Zr3TiO [Pm-3m] was studied in r²SCAN, where its V/N equals 18 A^3/atom.
Within r2SCAN+rVV10, CsCeSe2 [P6_3/mmc] is found to have a V/N of 35 A^3/atom.
Within r²SCAN, Y4Cu3In [Pmm2] is found to have a V/N of 23 A^3/atom.
Rb4NaCe3O8 [R-3m] was studied in r2SCAN+U, where its V/N equals 18 A^3/atom.
Within r2SCAN+rVV10, BaAg3Bi2 [C2/m] is found to have a V/N of 27 A^3/atom.
Na4CdPt3O8 [C2/m] was studied in r²SCAN, where its V/N equals 12 A^3/atom.
La2NiPt4Sn3 [P-4m2] was studied in r²SCAN, where its V/N equals 22 A^3/atom.
Within r2SCAN+rVV10, Cs2Pd2NpS4 [C2/m] is found to have a V/N of 26 A^3/atom.
Cs3Cd4F12 [Im-3m] was studied in r²SCAN, where its V/N equals 18 A^3/atom.
BiAlSe2 [C2/c] was studied in r2SCAN+rVV10, where its V/N equals 25 A^3/atom.
K2Hf(PO4)2 [P-3] was studied in r²SCAN, where its V/N equals 16 A^3/atom.
Sr5Ga2Al3Sn [P-6m2] was studied in r²SCAN, where its V/N equals 28 A^3/atom.